At the r2SCAN+rVV10 level, the band of the Si-O stretch of OH bonded to Si (mixed with the bend of OH bonded to Si; motion of the slab's own bonds; the higher in wavenumber of 2 such; 6 modes per cell) at the reacting site before the step O-HfCl3* + Me2NNH2 → O-HfCl2(NHNMe2)* + HCl (earlier: HfCl4 binds at O-H and loses Cl as HCl) on α-cristobalite SiO2(101) with 4.9 single silanols per nm² (1.6 nm² cell) shows a mean length of the stretching bonds of 1.625 Å, a Cartesian force constant between the bond's two atoms (along the bond) of 27.0 eV/Å² and a share of the named motion in the band of 57 %.